Simulation summary

formula & space group & case & method & remark & result \\
\hline
HfScSi & Ima2 & - & DFT (PBEsol) & - & formation energy -0.65 eV per atom \\
ZnC$_{4}$H$_{4}$SeS$_{3}$ & P1 & - & HSE06 hybrid DFT & - & calculated bandgap energy 3.09 eV \\
As$_{3}$Ba$_{4}$O$_{14}$Sb & C2/m & - & r2SCAN meta-GGA & - & m$_{e}$* 0.34 m₀ \\
BaZnInSn & R3m & - & r2SCAN meta-GGA & - & phonon contribution to the basal-plane electrical resistivity at room temperature 51.95 micro-ohm cm; phonon resistivity ρ$_{ph}$ parallel to c at room temperature 77.03 micro-ohm cm; total EPC strength λ 0.602; electron mean free path at room temperature 4.486 nm \\
Ge2Ga2Se5 & R3m & - & rVV10 & - & V/N 23.7 Å3/atom \\
copper cadmium gallium selenide (CuCd$_{2}$GaSe$_{4}$) & I$\bar{4}$ & -2.4% biaxial strain in the (110) plane & HSE06 hybrid DFT & - & calculated minimum direct band gap 1.207 eV; energy relative to the unstrained structure 8.888 meV per atom; average in-plane stress (tensile positive) -2.353 GPa \\
Ga$_{4}$LaMg$_{2}$Ni$_{4}$Y & C2/m & - & r2SCAN meta-GGA & - & formation energy -0.50 eV per atom \\
SSeSi & Ima2 & at 4 GPa & HSE06+D3 & - & calculated bandgap energy 2.78 eV \\
ordered In$_{0.5}$Ga$_{0.125}$Al$_{0.375}$As & P$\bar{4}$m2 & - & M08-HX & - & calculated minimum direct band gap 3.698 eV \\
yttrium gallium silicide (YGa$_{2}$Si$_{2}$) & P$\bar{3}$m1 & - & r2SCAN meta-GGA & - & V/N 20.1 Å3/atom \\
ordered Mg$_{0.25}$Zn$_{0.75}$Se & R3m & - & DFT (PBEsol) & - & formation energy -0.79 eV per atom \\
W6Ge2P & P-62m & - & r2SCAN meta-GGA & - & V/N 14.9 Å3/atom \\
ordered In$_{0.5}$Ga$_{0.5}$P$_{0.5}$Sb$_{0.5}$ & P3m1 & - & HSE06 hybrid DFT & - & density of states within about 0.2 eV of the Fermi energy 0.066 states/eV per atom \\
hafnium zirconium vanadium nitride (HfZrVN$_{3}$) & P3m1 & - & DFT (PBEsol) & not the ground state; doubtful & V/N 10.6 Å3/atom \\
HgMn$_{4}$SeTe$_{4}$ & I$\bar{4}$ & on the lattice of Cd4HgSeTe4 & r2SCAN meta-GGA & - & total magnetic moment per atom 2.00 Bohr magnetons per atom \\
thallium bismuth telluride (Tl$_{3}$BiTe$_{4}$) & I4/mmm & - & PBEsol+D3(BJ) & - & V/N 30.3 Å3/atom \\
PSbSiZn & Cc & -1.5% biaxial strain in the (001) plane & CHGNet 0.3.0 (machine-learned potential) & - & V/N 23.5 Å3/atom \\
monoclinic InVO4 & C2/m & - & DFT (PBEsol) & - & calculated minimum direct band gap 3.061 eV \\
Zn2InAl3O8 & R-3m & - & DFT (PBEsol) & - & stiffness matrix element C13 104.8 GPa; stiffness matrix element C33 371.8 GPa; stiffness matrix element C44 78.18 GPa; Voigt-Reuss-Hill Poisson ratio ν$_{VRH}$ 0.285; longitudinal sound speed in the polycrystalline material 7.573 km/s; speed of sound (shear waves, polycrystal) 4.152 km/s \\
strontium platinum phosphide (Sr$_{2}$PtP) & Amm2 & - & r2SCAN meta-GGA & - & density of states within about 0.2 eV of the Fermi energy 0.577 states/eV per atom; mean Fermi velocity ⟨v$_{F}$⟩ 2.977 10⁵ m/s; Drude ħω_p (rms average over x, y and z) 2.587 eV; orientationally averaged ρλ figure of merit 26.16 10⁻¹⁶ Ω m² \\
HgIn$_{2}$Se$_{2}$Te$_{2}$ & P2 & - & HSE06 hybrid DFT & - & mass per unit volume 6.070 g/cm³; mean nearest-neighbour distance 2.684 Å; cell parameter a 6.106 Å; lattice constant b 5.988 Å; unit-cell parameter c 6.315 Å; conventional unit-cell parameter β 92.29 deg \\
Ca-Ag-Al compound CaAg$_{3}$Al$_{2}$ & Cmmm & - & vdW-DF2 & - & V/N 21.5 Å3/atom \\
ordered ZnS$_{0.8}$Te$_{0.2}$ & R3m & at 3 GPa & Stillinger-Weber (force field) & - & V/N 21.2 Å3/atom \\
AlBiIn$_{3}$P$_{3}$ & R3m & - & MN15-L & - & m$_{e}$* 0.10 m₀ \\